First-principles data

rSCAN predicts that NbTaNa<sub>2</sub>O<sub>6</sub> (space group No. 225) (external pressure of 12 GPa) has a ΔH relative to Pmm2 of 2.34 meV atom⁻¹.